Simulation summary

TaAs in P-6m2 by PBE+SOC -> average DOS within approximately ±0.2 eV of the Fermi level 0.126 states/eV per atom
Hf3Mo3Sn2 in R32 by DFT (r2SCAN) -> average DOS within approximately ±0.2 eV of the Fermi level 0.910 states/eV per atom